When Ru2P on GaSb(110) is calculated with r²SCAN with HSE06 band edges (remark: this method failed its lab check), the electron barrier is 0.31 eV and the hole barrier is 0.22 eV.
When Na(110) on TiSi2(111) (C54 structure) is calculated with r²SCAN+rVV10, the work of separation is 1.19 J/m², the work of adhesion (at most twice the metal's surface energy) is 0.53 J/m², the contact angle is 0 degrees and the spacing is 1.89 Å.
We ran r²SCAN+rVV10 with HSE06 band edges on P21/c Pd7Se2(001) on Pm-3m KMgH3(110) (remark: this method failed a lab check: a barrier's change between two metals on one substrate) and found that its electron barrier is 0.51 eV and its hole barrier is 3.10 eV.
We ran r²SCAN+rVV10 with HSE06 band edges on Fm-3m GdSb(100) on Pnma GeS(100) (remark: this method failed a lab check: a barrier's change between two metals on one substrate; 4f levels left out) and found that its electron barrier is 0.87 eV and its hole barrier is 0.82 eV.
When a Sr0.5Pb0.5TiO3/strontium titanate heterostructure grown on NaTaO3(001) is calculated with a dielectric-dependent hybrid with spin–orbit coupling (remark: this method failed a lab check: barrier for electrons), the electron barrier from the first layer into the second is 0.055 eV.
We ran r²SCAN with HSE06 band edges on the crystalline niobium carbide/amorphous zirconia interface, with 2 O/nm² at the interface (remark: a learned potential made the glass; doubtful) and found that its hole barrier is 3.067 eV.
We ran r²SCAN+rVV10 with HSE06 band edges on SrNb4O6(001) (P4/mmm)/calcium sulfide (100) (Fm-3m) (remark: this method failed a lab check: a barrier's change between two metals on one substrate) and found that its electron barrier is 0.93 eV and its hole barrier is 2.46 eV.
We ran r²SCAN+rVV10 on MoSi2N4 on WTeSe and found that its binding energy is 19.37 meV/Å², its spacing is 3.424 Å and its interface dipole is -0.136 eV.
When Cmme Pb2OClF(111) on Fm-3m Li3Sb(111) is calculated with r²SCAN+rVV10, the work of separation is 0.94 J/m², the shortest distance across is 1.76 Å and the interface dipole is -0.64 eV.
We ran a dielectric-dependent hybrid with spin–orbit coupling on KTaO3/LaScO3 on LaScO3(001) and found that its hole barrier from the first layer into the second is 0.062 eV, its calculated first layer's gap is 3.646 eV and its calculated second layer's gap is 6.168 eV.
When a β-In0.25Ga1.75O3/β-Ga2O3 heterostructure grown on β-In0.25Ga1.75O3(010) is calculated with a dielectric-dependent hybrid with spin–orbit coupling, the electron barrier from the first layer into the second is 0.180 eV, the calculated first layer's gap is 4.747 eV and the calculated second layer's gap is 4.856 eV.
When NbB2 on diamond(001) is calculated with r²SCAN with HSE06 band edges (remark: this method failed its lab check), the electron barrier is 4.26 eV and the hole barrier is 1.04 eV.
When diiron boride (001) (I4/mcm)/tribarium silicate (001) (I4/mcm) is calculated with r²SCAN+rVV10 with HSE06 band edges (remark: this method failed a lab check: a barrier's change between two metals on one substrate), the electron barrier is 3.07 eV and the hole barrier is 1.87 eV.
We ran r²SCAN+rVV10 on strontium manganite (111) (Pm-3m) grown on Sr3P2O8(0001) (R-3m) and found that its work of separation is 1.25 J/m², its shortest distance across is 2.50 Å and its interface dipole is 0.86 eV.
We ran r²SCAN+rVV10 on SrHg(110) (Pm-3m) grown on indium oxyfluoride (100) (Fddd) and found that its shortest distance across is 2.31 Å and its interface dipole is -2.59 eV.
We ran r²SCAN+rVV10 with HSE06 band edges on MgO2H2(0001) (P-3m1) covered by lithium oxide (111) (Fm-3m) and found that its valence offset (film less substrate) is 1.21 eV and its conduction offset (film less substrate) is 1.33 eV.